DFT results

crystal	space group	system	functional	electron affinity (EA) [eV]
K2CdGeSe4	I-42m	(100) surface, 4.0 Å film	HISS	3.0
Bi₂SSe₂(100)	Pnma	11.5 Å thick	DFT (r2SCAN)	4.3
LiCrSe₂(11-20)	P-3m1	10.9 Å thick	HISS	4.8
KTlO₂(11-20)	R-3m	6.9 Å thick	hybrid DFT (HSE06)	2.6